Computed values

Q: What does DD-PBE0 on HSE06 geometries give for a Be(Ga)-Sn(Ga) pair in beta-Ga2O3 (charge +1, spin 1/2, on the Ga site with 4 O at a mean 1.84 Å and the Ga site with 6 O at a mean 2.00 Å, about Cs symmetry, nucleus: Be with 3 O at 1.59 to 1.67 Å, part of the defect, 1.95 Å from the atom with the most spin)?
A: The isotropic ⁹Be HFCC a_iso is 2.29 MHz, the axial hyperfine constant (A∥ − a_iso)/2 of the ⁹Be nucleus is -1.08 MHz, the beryllium-9 nuclear quadrupole coupling constant (NQCC) is 1.24 MHz and the atomic spin population (Voronoi partitioning) is -0.006 electrons.

Q: What does r2SCAN on HSE06 geometries give for Be(Si) in 4H-SiC (4H polytype, charge 0, spin 1, on the hexagonal site of Si, about Cs symmetry, nucleus: Be with 3 C at 1.77 to 2.06 Å, part of the defect, 2.06 Å from the atom with the most spin)?
A: The isotropic ⁹Be HFCC a_iso is 4.29 MHz, the axial hyperfine constant (A∥ − a_iso)/2 of the ⁹Be nucleus is 0.69 MHz, the beryllium-9 nuclear quadrupole coupling constant (NQCC) is -1.22 MHz and the atomic spin population (Voronoi partitioning) is 0.100 electrons.